Computed values

With r2SCAN, we obtain for ScAgBi2 (P4/mmm, No. 123) an ε2^inter(0.5 eV) of 55, an ε2^inter(0.75 eV) of 28, an ε2^inter(1 eV) of 23, an ε2^inter(1.25 eV) of 21, an ε2^inter(1.5 eV) of 20 and an ε2^inter(2 eV) of 19.

With r2SCAN, we obtain for Ba2AuIn2 (Amm2) an ε2^inter(3 eV) of 8.0 and an ε2^inter(5 eV) of 4.3.

With r2SCAN, we obtain for Ba4Cu3Al (Pmm2) an ε2^inter(0.5 eV) of 49, an ε2^inter(0.75 eV) of 28, an ε2^inter(1 eV) of 19, an ε2^inter(1.25 eV) of 16, an ε2^inter(1.5 eV) of 16 and an ε2^inter(2 eV) of 14.

Calculations on Li2Pr2Ge3 (Cmcm, No. 63) with r2SCAN yield an ε2^inter(3 eV) of 15 and an ε2^inter(5 eV) of 10.

With r2SCAN, we obtain for MoPt2Zn (P4/mmm, No. 123) an ε2^inter(0.5 eV) of 106, an ε2^inter(0.75 eV) of 68, an ε2^inter(1 eV) of 55, an ε2^inter(1.25 eV) of 42, an ε2^inter(1.5 eV) of 34 and an ε2^inter(2 eV) of 23.

Calculations on YPd3Cu2 (P6/mmm, No. 191) with r2SCAN yield an ε2^inter(0.5 eV) of 34, an ε2^inter(0.75 eV) of 44, an ε2^inter(1 eV) of 40, an ε2^inter(1.25 eV) of 35, an ε2^inter(1.5 eV) of 26 and an ε2^inter(2 eV) of 23.

Calculations on Y2NiIrSi4 (Amm2, No. 38) with r2SCAN yield an ε2^inter(3 eV) of 11 and an ε2^inter(5 eV) of 8.5.

With r2SCAN, we obtain for Y6Rh5In (Immm, No. 71) an ε2^inter(3 eV) of 9.6 and an ε2^inter(5 eV) of 9.8.

Calculations on TiZnSn (Cmmm) with r2SCAN yield an ε2^inter(3 eV) of 14 and an ε2^inter(5 eV) of 15.

With r2SCAN, we obtain for LaPd2Zn (Pnma, No. 62) an ε2^inter(0.5 eV) of 61, an ε2^inter(0.75 eV) of 34, an ε2^inter(1 eV) of 31, an ε2^inter(1.25 eV) of 24, an ε2^inter(1.5 eV) of 21 and an ε2^inter(2 eV) of 17.

With r2SCAN, we obtain for Sc6InAl5 (Immm) an ε2^inter(3 eV) of 13 and an ε2^inter(5 eV) of 5.9.

Calculations on Ca2Zn16Al (R3m, No. 160) with r2SCAN yield an ε2^inter(0.5 eV) of 153, an ε2^inter(0.75 eV) of 79, an ε2^inter(1 eV) of 43, an ε2^inter(1.25 eV) of 34, an ε2^inter(1.5 eV) of 35 and an ε2^inter(2 eV) of 36.

With r2SCAN, we obtain for LaHfGe3 (P63/mmc) an ε2^inter(3 eV) of 18 and an ε2^inter(5 eV) of 11.

Calculations on Ta4GaSi (P4/mcc, No. 124) with r2SCAN yield an ε2^inter(3 eV) of 18 and an ε2^inter(5 eV) of 9.9.

With r2SCAN, we obtain for PdCu3Au3 (R-3, No. 148) an ε2^inter(3 eV) of 8.9 and an ε2^inter(5 eV) of 5.0.

Calculations on MgAu2Ga (P63/mmc) with r2SCAN yield an ε2^inter(3 eV) of 10 and an ε2^inter(5 eV) of 4.0.

Calculations on CaMg2Au4 (I4/mmm) with r2SCAN yield an ε2^inter(0.5 eV) of 22, an ε2^inter(0.75 eV) of 26, an ε2^inter(1 eV) of 29, an ε2^inter(1.25 eV) of 34, an ε2^inter(1.5 eV) of 28 and an ε2^inter(2 eV) of 22.

Calculations on Au2PdSn (I-4m2, No. 119) with r2SCAN yield an ε2^inter(3 eV) of 12 and an ε2^inter(5 eV) of 6.3.

With r2SCAN, we obtain for MoMn4Al (F-43m, No. 216) an ε2^inter(0.5 eV) of 81, an ε2^inter(0.75 eV) of 60, an ε2^inter(1 eV) of 40, an ε2^inter(1.25 eV) of 37, an ε2^inter(1.5 eV) of 33 and an ε2^inter(2 eV) of 31.

With r2SCAN, we obtain for Hf3Si (I4/mmm, No. 139) an ε2^inter(0.5 eV) of 50, an ε2^inter(0.75 eV) of 58, an ε2^inter(1 eV) of 51, an ε2^inter(1.25 eV) of 33, an ε2^inter(1.5 eV) of 26 and an ε2^inter(2 eV) of 19.

Calculations on Ti5Sn2N3 (R-3m, No. 166) with r2SCAN yield an ε2^inter(0.5 eV) of 75, an ε2^inter(0.75 eV) of 67, an ε2^inter(1 eV) of 43, an ε2^inter(1.25 eV) of 36, an ε2^inter(1.5 eV) of 22 and an ε2^inter(2 eV) of 19.

Calculations on PtSnP (P2_1/c, No. 14) with r2SCAN yield an ε2^inter(0.5 eV) of 3.1, an ε2^inter(0.75 eV) of 7.0, an ε2^inter(1 eV) of 12, an ε2^inter(1.25 eV) of 18, an ε2^inter(1.5 eV) of 16 and an ε2^inter(2 eV) of 17.

Calculations on Zr2NiPd (Amm2, No. 38) with r2SCAN yield an ε2^inter(0.5 eV) of 71, an ε2^inter(0.75 eV) of 59, an ε2^inter(1 eV) of 44, an ε2^inter(1.25 eV) of 33, an ε2^inter(1.5 eV) of 25 and an ε2^inter(2 eV) of 19.

Calculations on CaCuSb (P-6m2, No. 187) with r2SCAN yield an ε2^inter(3 eV) of 10 and an ε2^inter(5 eV) of 6.8.

With r2SCAN+rVV10, we obtain for Hg3UF6 (P-31m, No. 162) an ε2^inter(3 eV) of 0.33 and an ε2^inter(5 eV) of 0.54.

With r2SCAN, we obtain for HfNi15Si4 (P4/mmm, No. 123) an ε2^inter(0.5 eV) of 28, an ε2^inter(0.75 eV) of 51, an ε2^inter(1 eV) of 53, an ε2^inter(1.25 eV) of 56, an ε2^inter(1.5 eV) of 54 and an ε2^inter(2 eV) of 31.

With r2SCAN, we obtain for Ca2Pt3Sb (R-3m, No. 166) an ε2^inter(0.5 eV) of 105, an ε2^inter(0.75 eV) of 71, an ε2^inter(1 eV) of 37, an ε2^inter(1.25 eV) of 20, an ε2^inter(1.5 eV) of 13 and an ε2^inter(2 eV) of 11.

With r2SCAN, we obtain for CeSc3Ru3 (R3m) an ε2^inter(3 eV) of 22 and an ε2^inter(5 eV) of 11.

Calculations on Rh2SiSb (Pmn2_1, No. 31) with r2SCAN yield an ε2^inter(0.5 eV) of 3.6, an ε2^inter(0.75 eV) of 7.4, an ε2^inter(1 eV) of 11, an ε2^inter(1.25 eV) of 14, an ε2^inter(1.5 eV) of 15 and an ε2^inter(2 eV) of 20.

With r2SCAN, we obtain for TmPtIn (P-62m, No. 189) an ε2^inter(0.5 eV) of 36, an ε2^inter(0.75 eV) of 24, an ε2^inter(1 eV) of 24, an ε2^inter(1.25 eV) of 20, an ε2^inter(1.5 eV) of 20 and an ε2^inter(2 eV) of 17.

Calculations on Ba2Zn4Ga3Sn (P-4m2, No. 115) with r2SCAN yield an ε2^inter(3 eV) of 15 and an ε2^inter(5 eV) of 5.2.

With r2SCAN, we obtain for Mg8Pd2Al (C2/m, No. 12) an ε2^inter(0.5 eV) of 125, an ε2^inter(0.75 eV) of 84, an ε2^inter(1 eV) of 71, an ε2^inter(1.25 eV) of 47, an ε2^inter(1.5 eV) of 32 and an ε2^inter(2 eV) of 13.